Simulation summary

We ran DFT-r2SCAN on ordered Mo0.5W2.5Si in P-4m2 and found that its ΔHf is -0.10 eV atom⁻¹.